Q: What does DFT-r2SCAN give for YCo9Ge4 in I4/mcm?
A: The density of electronic states at εF is 0.59 per eV per atom.

Q: What does DFT-r2SCAN give for orthorhombic intermetallic MoIr2 in Cmcm?
A: The density of electronic states at εF is 0.65 per eV per atom.

Q: What does DFT-r2SCAN give for orthorhombic ScHf2Co4Si4 (scandium hafnium cobalt silicide) in Immm?
A: The density of electronic states at εF is 0.45 per eV per atom.

Q: What does DFT-r2SCAN give for monoclinic intermetallic MoPd4Pt in P2/m?
A: The density of electronic states at εF is 0.87 per eV per atom.

Q: What does DFT-r2SCAN give for LuTiSi in P4/nmm?
A: The density of electronic states at εF is 0.44 per eV per atom.

Q: What does DFT-r2SCAN give for tetragonal intermetallic Ca2Pd5In in I4/mmm?
A: The density of electronic states at εF is 0.22 per eV per atom.

Q: What does DFT-r2SCAN give for tetragonal Sr2MgPt3Sb4 (strontium magnesium platinum antimonide) in P-4m2?
A: The density of electronic states at εF is 0.26 per eV per atom.

Task: estimate the DFT-r2SCAN result for SrCu2Zn in R3m.
Answer: density of electronic states at εF 0.44 per eV per atom

Q: What does DFT-r2SCAN give for tetragonal intermetallic CoPt6Cu in P4/mmm?
A: The density of electronic states at εF is 0.76 per eV per atom.

Q: What does DFT-r2SCAN give for orthorhombic intermetallic Ti2CuGa3 in Fmmm?
A: The density of electronic states at εF is 0.33 per eV per atom.

Task: estimate the DFT-r2SCAN result for MgIn2Ga6 in P6/mmm.
Answer: density of electronic states at εF 0.46 per eV per atom

Q: What does DFT-r2SCAN give for orthorhombic intermetallic Mg3Pt3Al in Cmmm?
A: The density of electronic states at εF is 0.32 per eV per atom.

Task: estimate the DFT-r2SCAN result for monoclinic intermetallic Na8EuSn6 in P2_1/m.
Answer: density of electronic states at εF 0.17 per eV per atom

Q: What does DFT-r2SCAN give for YNi5Si3 in Pnma?
A: The density of electronic states at εF is 0.44 per eV per atom.

Q: What does DFT-r2SCAN give for orthorhombic intermetallic SrMg2Pt in Cmcm?
A: The density of electronic states at εF is 0.54 per eV per atom.

Q: What does DFT-r2SCAN give for tetragonal intermetallic MgPdPt2 in P4/mmm?
A: The density of electronic states at εF is 1.01 per eV per atom.

Task: estimate the DFT-r2SCAN result for orthorhombic intermetallic TaNbW in Cmcm.
Answer: density of electronic states at εF 0.95 per eV per atom

Q: What does DFT-r2SCAN give for trigonal intermetallic Pd3AuSn2 in P-3m1?
A: The density of electronic states at εF is 0.38 per eV per atom.

Task: estimate the DFT-r2SCAN result for orthorhombic MnCoAs2 (manganese cobalt arsenide) in Pnnm.
Answer: density of electronic states at εF 0.35 per eV per atom

Q: What does DFT-r2SCAN give for cubic intermetallic Li15Au4 in I-43d?
A: The density of electronic states at εF is 0.27 per eV per atom.

Task: estimate the DFT-r2SCAN result for tetragonal Cs2PaO4 (cesium protactinium oxide) in I4/mmm.
Answer: density of electronic states at εF 0.24 per eV per atom

Q: What does DFT-r2SCAN give for tetragonal intermetallic HfTaMo in I4mm?
A: The density of electronic states at εF is 1.23 per eV per atom.

Q: What does DFT-r2SCAN give for orthorhombic Ni3B (trinickel boride) in Pnma?
A: The density of electronic states at εF is 0.65 per eV per atom.

Q: What does DFT-r2SCAN give for YInAl2 in P4/mmm?
A: The density of electronic states at εF is 0.34 per eV per atom.